Calculated properties

Task: estimate the PBEsol+DMFT at 600 K with a fixed double counting, paramagnetic result for tetragonal ScTi14FeC15H in I-4m2, no. 119 (double counting: fixed, bands: pbesol, kelvin: 600).
Answer: DMFT spectral gap in the paramagnetic state 0.0 eV, mass renormalisation factor within DMFT 1.31, linear specific-heat coefficient γ (DMFT, per f.u.) 27.9 mJ/(mol K²), largest long-time local moment (z component, paramagnetic DMFT) 0.63 μ_B and highest DMFT-calculated instantaneous local moment along the quantization axis 1.76 μ_B